CdSnBr6, sheet by PBE+D3(BJ) (remark: doubtful) → electron effective mass 2.41 m_0
InB₂P₃ (space group #146), ε_biax = +2% in the (11-20) plane, all other strains zero by GGA-PBE → electron effective mass 0.41 m_0
ScAl₃O₆ (space group #6) by rSCAN → electron effective mass 0.64 m_0
HfGeSiO6 (space group P2) by r²SCAN → electron effective mass 0.61 m_0
Pb₂HfTiO₆ (space group #25), ε_biax = +1.6% in the (001) plane, all other strains zero by GGA-PBE (remark: doubtful) → electron effective mass 1.26 m_0
Zr₂Si₂SO₇ (space group #8) by SCAN → electron effective mass 1.76 m_0
BaZrO₂Cl₂ (space group #99), at 16 gigapascals by GGA-PBEsol → electron effective mass 0.73 m_0
Pb3SnTi2O9 (space group Cm) by LDA → electron effective mass 1.21 m_0
LiAlSi2N4 (space group I-4) by GGA-PBE → electron effective mass 0.42 m_0
GaAlSb₂ (space group #8), uniaxial strain ∥ [001]: -1.6% by r2SCAN+rVV10 → electron effective mass 0.13 m_0
ScInN2 (space group R-3m) by r²SCAN → electron effective mass 0.47 m_0
SnGeSi₄N₈ (space group #6), uniaxial strain ∥ [100]: -1.2% by GGA-PBE → electron effective mass 0.42 m_0